Q: What does r²SCAN ΔSCF on r²SCAN+rVV10 geometries give for an O atom (bonded to C and Ru, and to 2 Mo of the surface) of intact adsorbed Ru(acac)3 on Mo(110) (clean surface) (surface concentration Γ = 0.65 nm⁻²) (remark: its lab check passed, but had no case like this; partly dissociated, with a bond stretched by over 18%; at best metastable, as a reacted form is lower)?
A: The O 1s BE (vs. E$_{F}$, one-point calibration to experiment) is 531.71 eV.

Task: estimate the PBEsol ΔSCF on r²SCAN+rVV10 geometries result for a surface O atom (bonded to H and Zr, and to Hf of the adsorbate; 0.2 Å above the adsorbate-free surface's top heavy atom) beside intact adsorbed Hf(MeCp)2Me(OMe) on hydroxylated ($\bar{1}$11) surface of monoclinic ZrO$_{2}$ with 4.5 bridging OH groups per nm² (surface concentration Γ = 0.75 nm⁻²) (remark: its lab check passed, but had no case like this).
Answer: BE(O 1s) relative to E$_{vac}$ of the surface prior to adsorption (single-line experimental calibration) 535.86 eV and ΔE$_{B}$(O 1s) relative to the substrate line 1.03 eV

Q: What does PBEsol ΔSCF on r²SCAN geometries give for an O atom (bonded to 1 Hf at 2.06 Å and 3 W at 2.08 to 2.19 Å; 2.9 Å from the defect's centre; 1.3 Å outside the electrode's outer plane) at C on O's site (1.5 Å outside the electrode's outer plane) in a stack of (010)-oriented monoclinic HfO$_{2}$ between (110)-oriented tungsten electrodes with an additional 5.6 oxygen atoms per square nanometre (remark: atoms' shifts narrowly missed their lab check; one small model of the interface; the oxide's binding energies are probably too high)?
A: The Fermi-level-referenced O 1s binding energy (calibrated with one measured line) is 531.69 eV.

Q: What does PBEsol ΔSCF on r²SCAN+rVV10 geometries give for an O atom (bonded to Mo, and to Hf of the surface) of intact adsorbed MoO2Cl2 on hydroxylated (001) surface of monoclinic HfO$_{2}$ with 7.6 bridging OH groups per nm² (surface concentration Γ = 0.95 nm⁻²) (remark: its lab check passed, but had no case like this)?
A: The BE(O 1s) relative to E$_{vac}$ of the surface prior to adsorption (single-line experimental calibration) is 536.18 eV and the ΔE$_{B}$(O 1s) relative to the substrate line is 0.77 eV.